When monoclinic Sc3AlInN5 [Cm, #8] is calculated with r²SCAN (remark: doubtful: it includes the strain energy of another functional's geometry), the energy of mixing from Sc3In2N5 and Sc3Al2N5 in the C2/m structure is 26.97 meV/atom.